Li₆NbO₈Ta [P-1, triclinic] by LDA (remark: doubtful: it includes the strain energy of another functional's geometry) => mixing energy relative to Li₃TaO₄ and Li₃NbO₄ in the C2/m structure 0.131 meV/atom